Computed values

MS0 run on Y₂NiSi₂, (001) slab, thickness ≈ 9 Å, indices referred to the ordered cell, Lu substituted for the outermost Y finished: WF = 3.31 eV
hybrid DFT (HSE06) run on Co4NiAl5 (space group P4/mmm), (110) surface, 8.0 Å film finished: WF = 4.69 eV
DFT (PBEsol) run on delafossite AgAlO₂ (space group R-3m), (10-10) facet, 5.8-Å-thick slab finished: WF = 5.69 eV
hybrid DFT (HSE06) run on SrMg₂PtGa (space group I4mm), (1 0 0) facet, 8.7-Å-thick slab finished: WF = 3.36 eV